Calculated properties

compound  symmetry  functional  result
MoGaO4  I4_1md, #109  HSE06  sizes of the largest moments within atomic spheres (Mo) 0.52 μB
MnBa5N5  C2/m, #12  HSE06  sizes of the largest moments within atomic spheres (Mn) 0.93 μB